## Pd7Tl (space group I4/mmm)
GGA-PBEsol results
formation energy per atom: -0.1 eV atom⁻¹